Computed values

When Nb$_2$RuPd$_5$ (Pbam, #55) is calculated with r2SCAN+D3(BJ)-ATM, the density of states within about 0.4 eV of the Fermi level is 0.591 states/eV per atom. When neutral interstitial Zr in ZrPS (C2/m, #12) (30-atom supercell) is calculated with LDA, the density of states within about 0.4 eV of the Fermi level is 0.234 states/eV per atom.